Rb2NbBr4I2 (space group I4/mmm), neutral Rb vacancy, 36-atom cell, from the pure elements / DFT-PBEsol (remark: doubtful: a missing or small moment may come from starting with too little spin, or none) / formation enthalpy: 2.62 eV